DFT results

β-Si3N4(10-10) with 4.5 NH2 and 4.5 NH per nm², etch step (*N)3Si(NH2) + HF(g) + HF(g) → (*N)2SiF(NH2) + *NH + HF(g) (HF breaking the Si-N back bond, with a second HF as the proton's relay), 1.32 nm² cell; r2SCAN+rVV10 (remark: this method missed its lab check on barriers; a higher saddle may lie on the way; a lower path may exist; the saddle covers only a later part of the step); barrier height relative to the separated reactants: 0.04 eV